Task: estimate the DFT (r2SCAN) result for BeZn2Si3As6 (I-42d).
Answer: volume per atom 20.6 Å³/atom

Task: estimate the DFT (r2SCAN) result for CeTbSe3 (Pnma).
Answer: volume per atom 26.0 Å³/atom